Computed values

- HfPtNiCu (space group Pmmm): DFT-r2SCAN density of electronic states g(E) within roughly 0.2 eV on either side of the Fermi level 0.707 states/eV per atom, mean carrier speed at the Fermi energy 3.203 10⁵ m/s, Drude plasma energy ħω_p averaged over directions 4.289 eV, product of resistivity and electron mean free path, averaged over directions 11.71 10⁻¹⁶ Ω m²
- CuSn₂ (space group Fm3̄m, no. 225): WC (remark: doubtful) density of electronic states g(E) within roughly 0.2 eV on either side of the Fermi level 0.507 states/eV per atom, mean carrier speed at the Fermi energy 10.70 10⁵ m/s
- CSi₅ (space group I4̄m2, no. 119), (001) biaxial strain, ε = +0.75%: GFN1-xTB (tight binding) density of electronic states g(E) within roughly 0.2 eV on either side of the Fermi level 0.058 states/eV per atom, energy difference ΔE with respect to the unstrained lattice 1.026 meV atom⁻¹, average in-plane stress (tensile positive) 1.310 GPa
- Mo₃N₄V (space group P6̄m2, no. 187), +2.4% shear, axes [0001] and [11̄00]: DFT-HSE06 density of electronic states g(E) within roughly 0.2 eV on either side of the Fermi level 0.286 states/eV per atom
- CuSb₂Te₂Tl₃ (space group P4̄m2, no. 115): DFT-r2SCAN density of electronic states g(E) within roughly 0.2 eV on either side of the Fermi level 0.122 states/eV per atom
- TaNi (space group P4/nmm): HISS density of electronic states g(E) within roughly 0.2 eV on either side of the Fermi level 0.375 states/eV per atom, mean carrier speed at the Fermi energy 6.094 10⁵ m/s
- AlSnZr₆ (space group P6̄m2, no. 187), with the lattice vectors of MgZr₆Sn: DFT-PBEsol density of electronic states g(E) within roughly 0.2 eV on either side of the Fermi level 0.682 states/eV per atom
- Au2SnSTe2 (space group P3m1): WC density of electronic states g(E) within roughly 0.2 eV on either side of the Fermi level 0.510 states/eV per atom
- In₃Sn (space group Pmmn, no. 59): DFT-PBEsol (remark: doubtful) density of electronic states g(E) within roughly 0.2 eV on either side of the Fermi level 0.455 states/eV per atom
- CNNb₂Ti₂ (space group Pm, no. 6), with the lattice vectors of Hf₂Ti₂CN: DFT-PBEsol density of electronic states g(E) within roughly 0.2 eV on either side of the Fermi level 0.507 states/eV per atom, Drude plasma energy ħω_p averaged over directions 3.193 eV, product of resistivity and electron mean free path, averaged over directions 16.73 10⁻¹⁶ Ω m²
- Al₄SrY (space group F4̄3m, no. 216), (110) biaxial strain, ε = +0.5%: OFR2 density of electronic states g(E) within roughly 0.2 eV on either side of the Fermi level 0.570 states/eV per atom, energy difference ΔE with respect to the unstrained lattice 0.355 meV atom⁻¹, average in-plane stress (tensile positive) 0.721 GPa
- Ga₂LaMn₂ (space group I4/mmm, no. 139): DFT-PBEsol (remark: not the ground state) density of electronic states g(E) within roughly 0.2 eV on either side of the Fermi level 1.033 states/eV per atom, spin polarisation near the Fermi level -40.48 %, shear modulus (VRH average) 32.27 GPa, modulus of elasticity (Hill average) 85.95 GPa, elastic stiffness c11 106.9 GPa, elastic stiffness c12 79.50 GPa
- Au₃Pd (space group P6₃/mmc, no. 194): PBEsol+SOC density of electronic states g(E) within roughly 0.2 eV on either side of the Fermi level 0.343 states/eV per atom
- Nb₃Zn (space group Pm3̄m, no. 221): SCAN density of electronic states g(E) within roughly 0.2 eV on either side of the Fermi level 1.275 states/eV per atom
- CdPPd₅ (space group P4/mmm, no. 123): DFT-HSE06 density of electronic states g(E) within roughly 0.2 eV on either side of the Fermi level 0.247 states/eV per atom
- NiSi₃Sr₂ (space group Pmm2, no. 25): DFT (LDA) density of electronic states g(E) within roughly 0.2 eV on either side of the Fermi level 0.401 states/eV per atom
- InSc₂Te₂Y (space group P4mm, no. 99): DFT-r2SCAN density of electronic states g(E) within roughly 0.2 eV on either side of the Fermi level 0.935 states/eV per atom
- Ti4GaSi (space group I422): vdW-DF-cx density of electronic states g(E) within roughly 0.2 eV on either side of the Fermi level 0.883 states/eV per atom
- Bi2Te3-type In2Te3 (space group R-3m), -2.4% uniaxial strain along [0001]: DFT (LDA) density of electronic states g(E) within roughly 0.2 eV on either side of the Fermi level 0.300 states/eV per atom
- Au₂LaZn₂ (space group I4/mmm, no. 139), +1.5% uniaxial strain parallel to [001]: HISS+SOC density of electronic states g(E) within roughly 0.2 eV on either side of the Fermi level 0.463 states/eV per atom, energy difference ΔE with respect to the unstrained lattice 0.825 meV atom⁻¹, uniaxial normal stress (compression negative) 0.823 GPa
- CuNiTe (space group F4̄3m, no. 216), (001) biaxial strain, ε = -3%: DFT (LDA) density of electronic states g(E) within roughly 0.2 eV on either side of the Fermi level 0.496 states/eV per atom, mean carrier speed at the Fermi energy 5.844 10⁵ m/s, energy difference ΔE with respect to the unstrained lattice 8.453 meV atom⁻¹, average in-plane stress (tensile positive) -2.493 GPa
- C₂HfNb₂Ta (space group P3m1, no. 156): mBEEF density of electronic states g(E) within roughly 0.2 eV on either side of the Fermi level 0.601 states/eV per atom
- Cu4P (space group I4/m), on the lattice of Cu4As: DFT-r2SCAN density of electronic states g(E) within roughly 0.2 eV on either side of the Fermi level 0.309 states/eV per atom
- Ag₄Al₃ (space group Immm, no. 71), (001) biaxial strain, ε = +1%: vdW-DF-cx density of electronic states g(E) within roughly 0.2 eV on either side of the Fermi level 0.276 states/eV per atom